Computed values

Crystal	Case	Functional	Remark	Anharmonic wavenumber ν̃_anh (Morse approximation) [cm-1]
low-cristobalite SiO$_{2}$(101) (single-silanol coverage: 4.9 nm⁻²)	band of the O-H stretch of weakly hydrogen-bonded OH bonded to Si (the higher in wavenumber of 2 such; 2 modes per cell) at the reacting site before the step O-H* + RuCp2 → O-Ru(C5H5)* + CpH, 1.6 nm² cell	r2SCAN+rVV10	such values missed their lab check in r2SCAN+rVV10; rough for a hydrogen-bonded group	3582
NH$_{2}$/NH-terminated β-Si$_{3}$N$_{4}$(0001) (6.0 NH$_{2}$ nm⁻², 6.0 NH nm⁻²)	band of the less bonded N-H stretch of hydrogen-bonded NH2 bonded to Hf and Si (one mode per cell) at the reacting site after the step N-HfCl3* + NH3 → N-HfCl2(NH2)* + HCl (earlier: HfCl4 binds at N-H and loses Cl as HCl), 1.5 nm² cell	r2SCAN+rVV10	such values missed their lab check in r2SCAN+rVV10; the product may have lower forms; rough for a hydrogen-bonded group	3357
hydroxylated ($\bar{1}$11) face of monoclinic-phase HfO$_{2}$ with singly coordinated OH at 2.3 nm⁻² and bridging OH at 2.3 nm⁻²	band of the O-H stretch of hydrogen-bonded OH bonded to two Hf (the 3rd highest in wavenumber of 3 such; one mode per cell) at the reacting site after the step O-H* + TaCl5 → O-TaCl4* + HCl, 1.3 nm² cell	r2SCAN+rVV10	such values missed their lab check in r2SCAN+rVV10; the product may have lower forms; rough for a hydrogen-bonded group	2751